Computed values

Compound	Symmetry	Case	Method	Compression modulus [GPa]
NbRh3	Pm-3m	-	revPBE	248
Mo₃Nb	P4/mmm, No. 123	-	PBEsol	256
CsCl-type TlLa	Pm3̄m, No. 221	-	LDA	60
Fe₂BaP₂	I4/mmm, No. 139	-	PBEsol	100
hexagonal NbB₂	-	at 2 GPa	PBEsol	311
Zn₃BeTe₄	P4̄3m, No. 215	-	PET-OMAD-S (machine-learned potential)	52
BeHg3S4	P-43m	-	PBEsol	68
InAlN2	R-3m	+1.12% shear strain between [1-100] and [0001]	PBEsol	215